Calculated properties

When amorphous In51Ge26Si23 oxide is calculated with r2SCAN+rVV10 (remark: a learned potential made the glass), the density ρ is 5.10 g/cm3.